Simulation summary

Task: estimate the r2SCAN meta-GGA result for 27R-SiC (R3m) (+1.6% biaxial strain in the (0001) plane).
Answer: static relative permittivity 10.1
Experiment gives unstrained SiC (α, P63mc) a static permittivity of 9.7 (298 K).

Q: What does r²SCAN+D4 give for AgZn₂AlO₄ (I4̄2m) (remark: doubtful)?
A: The static relative permittivity is 8.8.